First-principles data

Cu6BiAsS8 (F-43m)
functional: PET-MAD-S 1.6 (machine-learned potential)
ΔE$_{f}$: -0.28 eV/atom